DFT results

formula & system & method & remark & result \\
\hline
α-cristobalite SiO2(101) with 4.9 single silanols per nm² & etch step (*O)2SiF2 + CH2F2(g) → (*O)SiF3 + *OCH2F (CH2F2 breaking the Si-O back bond; once the site has reacted with 1 HF), 1.63 nm² cell & transition-state theory on RPBE//r²SCAN+rVV10 & r2SCAN+rVV10 missed its lab check on barriers & log10 of the rate of crossing the barrier in s⁻¹ (from the gas at 1 Torr, per free site, 25 °C) -43.5; log10 of the rate of crossing the barrier in s⁻¹ (from the gas at 1 Torr, per free site, 250 °C) -24.3; log10 of the rate of crossing the barrier in s⁻¹ (from the gas at 1 Torr, per free site, 600 °C) -13.8 \\
otherwise H-covered Si(001)-2×1 & reaction SnH4(g) → SnH3* + H* (dissociative adsorption) at the two atoms of one dimer (bare Ge and bare Ge), 2.36 nm² cell & transition-state theory on ωB97M-V//r²SCAN+rVV10 with a CCSD(T) cluster correction & r2SCAN+rVV10 missed its lab check on barriers & log10 of the rate of crossing the barrier in s⁻¹ (from the gas at 1 Torr, per free site, 400 °C) 4.2; log10 of the rate of crossing the barrier in s⁻¹ (from the gas at 1 Torr, per free site, 600 °C) 3.9; log10 of the rate of crossing the barrier in s⁻¹ (from the gas at 1 Torr, per free site, 800 °C) 3.7; log10 of the rate of crossing the barrier in s⁻¹ (from the gas at 1 Torr, per free site, 1000 °C) 3.6; log10 of the rate constant of crossing the barrier in s⁻¹ (from the adsorbed state, 400 °C) 10.9; log10 of the rate constant of crossing the barrier in s⁻¹ (from the adsorbed state, 600 °C) 11.2 \\
clean (001) surface of silicon with 2×1 periodicity & reaction H2O(g) → OH* + H* (dissociative adsorption) at the two atoms of one dimer (bare Si and bare Si), 2.36 nm² cell & transition-state theory on RPBE//r²SCAN+rVV10 & r2SCAN+rVV10 missed its lab check on barriers & log10 of the rate of crossing the barrier in s⁻¹ (from the gas at 1 Torr, per free site, 600 °C) 2.7; log10 of the rate of crossing the barrier in s⁻¹ (from the gas at 1 Torr, per free site, 800 °C) 2.7; log10 of the rate of crossing the barrier in s⁻¹ (from the gas at 1 Torr, per free site, 1000 °C) 2.7; log10 of the rate constant of crossing the barrier in s⁻¹ (from the adsorbed state, 400 °C) 10.7; log10 of the rate constant of crossing the barrier in s⁻¹ (from the adsorbed state, 600 °C) 11.1; log10 of the rate constant of crossing the barrier in s⁻¹ (from the adsorbed state, 800 °C) 11.4 \\
uncovered Ru(0001) surface & reaction SiCl4 → SiCl3* + Cl* (dissociative adsorption), 1.01 nm² cell & transition-state theory on rev-vdW-DF2//r²SCAN+rVV10 & r2SCAN+rVV10 missed its lab check on barriers & log10 of the rate of crossing the barrier in s⁻¹ (from the gas at 1 Torr, per free site, 200 °C) 4.5; log10 of the rate of crossing the barrier in s⁻¹ (from the gas at 1 Torr, per free site, 300 °C) 4.1; log10 of the rate of crossing the barrier in s⁻¹ (from the gas at 1 Torr, per free site, 400 °C) 3.8; log10 of the rate constant of crossing the barrier in s⁻¹ (from the adsorbed state, 100 °C) 9.7; log10 of the rate constant of crossing the barrier in s⁻¹ (from the adsorbed state, 200 °C) 10.3; log10 of the rate constant of crossing the barrier in s⁻¹ (from the adsorbed state, 300 °C) 10.8 \\